Simulation summary

crystal	space group	functional	result	experiment
lanthanum cobaltite	P-1, triclinic	DFT-r2SCAN	μ_0M 0.41 T; energy gain of the FM state over the most stable alternative spin configuration 18 meV per magnetic atom	LaCoO3 (phase not stated): saturation moment per atom = 0.12 μB (10 K, tensile-strained epitaxial film on LSAT(110), magnetization curve)
CsTc3Te3	Immm, orthorhombic	r2SCAN+rVV10	E_f -0.16 eV atom⁻¹	-